Simulation summary

1. ZrSnO3 in R-3: r2SCAN+rVV10 magnetic moment 0.0 μB/atom
2. orthorhombic HfZr<sub>2</sub>Bi<sub>3</sub> in Cmcm: r2SCAN, for the best-conducting or the mean polarisation (remark: above a zero of ε1 at 0.33 eV that is too damped to count) energy of the lowest plasmon for the best-conducting or the mean polarisation 16.81 eV
3. monoclinic ScIrO<sub>4</sub> in P2<sub>1</sub>/c: r2SCAN with the gap of HSE06, with independent particles film's extinction coefficient k at 248 nm 0.93, film's refractive index n at 248 nm 2.01
4. hexagonal Ca<sub>2</sub>Pt<sub>6</sub>As<sub>3</sub>(0001) surface in P-62m: r²SCAN surface energy 1.1 J/m2
5. orthorhombic nickel gallium oxide (NiGa<sub>2</sub>O<sub>4</sub>) in Imma: r2SCAN+U with independent particles and r2SCAN+U's gap, where absorption reaches 1 per μm (remark: 1.40 eV above the gap) photon energy at which absorption reaches 1 per μm 3.44 eV
6. pyrochlore yttrium dititanate: r2SCAN+rVV10 shear modulus 112 GPa, Young's modulus 286 GPa
7. tetragonal CsZnBi(0 0 1) surface in P4/nmm: r2SCAN+rVV10 work function 1.8 eV
8. orthorhombic SrCa<sub>3</sub>O<sub>4</sub> in Cmmm, temperature: 600: Boltzmann equation in r2SCAN mean lattice thermal conductivity in r2SCAN at 600 K 4.37 W/(m K), lattice thermal conductivity in its worst direction at 600 K by the Boltzmann equation in r2SCAN 3.93 W/(m K), ratio of the best direction's lattice thermal conductivity to the worst's at 600 K by the Boltzmann equation in r2SCAN 1.22, mean width of the phonons, as a share of their frequency, at 600 K by the Boltzmann equation in r2SCAN 6.37 %, share of the lattice thermal conductivity that is tunnelling between modes at 600 K by the Boltzmann equation in r2SCAN 11.19 %